stibnite antimony trisulfide; r²SCAN; electronic permittivity by r2SCAN: 11.20 [experiment: electronic permittivity = 7.2 (in the basal plane, 320 K, infrared reflectance)]
rhombohedral Na3MoO3F3 (R3, rhombohedral); r²SCAN; electronic permittivity by r2SCAN: 2.44
demicheleite-(Br) (BiSBr) (Pnma); r²SCAN; electronic permittivity by r2SCAN: 7.32
monoclinic lanthanum disulfide; r²SCAN; electronic permittivity by r2SCAN: 7.60
RbSnF3 (R3c); r²SCAN; electronic permittivity by r2SCAN: 2.47
perovskite magnesium metagermanate; r²SCAN; electronic permittivity by r2SCAN: 3.71
delafossite CuCoO2 (R-3m); r²SCAN; electronic permittivity by r2SCAN: 10.44
orthorhombic TlIn2Br3 (Cmcm, orthorhombic); r²SCAN; electronic permittivity by r2SCAN: 6.39
monoclinic Y3Al4SbSe12 (Pm, monoclinic); r²SCAN; electronic permittivity by r2SCAN: 6.28
monoclinic RbTlSe (P21/m, monoclinic); r²SCAN; electronic permittivity by r2SCAN: 5.23
monoclinic iodine pentoxide (C2, monoclinic); r²SCAN; electronic permittivity by r2SCAN: 4.48
trigonal magnesium bromide (P-3m1, trigonal); r²SCAN; electronic permittivity by r2SCAN: 3.22
Tl5SbO5 (Cmc21); r²SCAN; electronic permittivity by r2SCAN: 6.44
hexagonal RhBO3 (P63/m, hexagonal); r²SCAN; electronic permittivity by r2SCAN: 5.53
1T-Lu2CCl2 (P-3m1, trigonal); r²SCAN; electronic permittivity by r2SCAN: 6.46
defect chalcopyrite cadmium gallium selenide; r²SCAN; electronic permittivity by r2SCAN: 6.60 [experiment: electronic permittivity = 6.7 (in the basal plane)]